formula	system	method	remark	lower limit of log10 of the uptake rate on Ru(0001) over that on Ta2O5 (150 °C)	lower limit of log10 of the uptake rate on Ru(0001) over that on Ta2O5 (250 °C)	lower limit of log10 of the uptake rate on Ru(0001) over that on Ta2O5 (350 °C)	upper limit of log10 of the uptake rate on Ru(0001) over that on Ta2O5 (150 °C)	upper limit of log10 of the uptake rate on Ru(0001) over that on Ta2O5 (250 °C)	upper limit of log10 of the uptake rate on Ru(0001) over that on Ta2O5 (350 °C)
pair of bare Ru(0001) and, as its reference, amorphous Ta<sub>2</sub>O<sub>5</sub> with 4.7 OH/nm²	initial uptake of tricarbonyl(trimethylenemethane)ruthenium after the inhibitor aniline (100 Pa; a layer with a one-molecule gap in each cell wherever it stays), precursor at 10 Pa	transition-state theory on rev-vdW-DF2//r2SCAN+rVV10 (no better than guessing on published processes)	this method missed its lab check on sticking probabilities; first steps on ideal surfaces, not a film's selectivity; one patch of a glass that a learned potential made; the limits are for a further step that takes 1 s or no time; the slab has a lower form; this approach missed its lab check on selectivity; uptake on Ru(0001) may be too high; uptake on Ta2O5 may be too low	13.7	12.1	11.0	15.8	16.2	16.5